Simulation summary

[ωB97M-V//PBE0-D3(BJ)] the gas-phase reaction TiCl3(NHiPr) → TiCl3(NH2) + propene (remark: not checked against measurements): reaction Gibbs energy, ΔrG, at T = 500 K and p = 1 bar = -11 kJ/mol